DFT results

the reaction Ru(PhEt)(chd)* → Ru(cyclo[CH2CHCHCHCHCH])(PhEt)* + H* on Ru(10-15) precovered with 1.2 PhEt per nm² (1.69 nm² cell, PhEt: ethylbenzene, chd: 1,3-cyclohexadiene) was studied in r²SCAN+rVV10//rev-vdW-DF2 (remark: the same calculation in rev-vdW-DF2 missed its lab check on clean surfaces' barriers; an adsorbate's ring lies on the surface, and has nearly left its metal), where its activation barrier from the adsorbed reactant equals 0.37 eV.

the dissociation of Ir(CH$_2$CHCH$_2$)(CO)$_3$* into Ir(CO)$_3$* and CH$_2$CHCH$_2$* on the Ir(111) surface precovered with CH$_2$CHCH$_2$ at 3.1 nm⁻² (1.61 nm² cell) was studied in rev-vdW-DF2 (remark: this method missed its lab check on clean surfaces' barriers; a bond is so stretched that an adsorbate may be little more than its pieces; a ligand is bound by another atom than usual; the barrier may be far too high, as the path may not begin at the reactant's lowest pose), where its activation barrier from the adsorbed reactant equals 0.77 eV.